First-principles data

- CaAuIn (Pnma), Pb substituting for In, x_Pb = 12.5%: DFT (r2SCAN) density of states within about 0.4 eV of the Fermi energy 0.437 states/eV per atom
- HfCo2 (Fd-3m), neutral Co-on-Hf antisite, 24-atom cell, Hf-rich: DFT (PBEsol) (remark: doubtful: the cells may differ in a second way, such as a distortion that only some of them made, so their differences needn't come from the stated change) E_f 1.88 eV
- Sb6SSe3Te5 (P1), neutral Te self-interstitial, 30 atoms per supercell: HSE06+D3(BJ) computed largest energy gap near the Fermi level 0.622 eV, computed energy of the lowest unoccupied state relative to the highest occupied state 0.622 eV
- Al12CoNi2 (C2/m): vdW-DF2 density of states within about 0.4 eV of the Fermi energy 0.370 states/eV per atom